Computed values

## SeO₂ (selenious anhydride) (Ama2, no. 40)
r²SCANh results
theoretical band gap: 4.70 eV

## NbTi (Fd-3m, no. 227)
HSE12s results
density of states within about 0.2 eV of the Fermi level: 1.579 states/eV per atom
mean Fermi velocity: 3.363 10⁵ m/s

## Hf₂Sc₂O₇ (Fd-3m, no. 227)
r²SCAN+D3(BJ) results
remark: without LO-TO splitting
highest zone-center phonon frequency: 833 cm⁻¹

## Ca4CdAs (P4/mmm)
r²SCAN+D3(BJ) results
formation energy: -0.63 eV per atom

## SnCaS₂ (P4/mmm, no. 123), biaxial ε_∥ = +3%, (001) plane
LDA results
volume: 23.8 Å³ per atom

## YAsTe (P4/nmm, no. 129), at a pressure of 1.5 GPa
PET-OMat-S (machine-learned potential) results
lowest optical phonon at the zone centre (negative if imaginary): -55.84 cm⁻¹

## AlB2-type TiB2 (P6/mmm)
PBEsol results
remark: doubtful: two programs disagree under PBEsol
resistivity from phonons at 300 K (in the basal plane): 5.947 μΩ cm
resistivity from phonons at 300 K (along c): 7.492 μΩ cm
observed: resistivity 9 μΩ cm (C32 hexagonal), resistivity 6.5 μΩ cm (single crystal, along c, 293 K)

## Cd₅SSe₃Te (R3m, no. 160)
PBEsol results
volume: 28.5 Å³ per atom